DFT results

r²SCAN+rVV10 predicts that ordered ScIn0.5Ga0.5O3 in P-6m2, #187 has a mean electron effective mass of 0.42 m_e.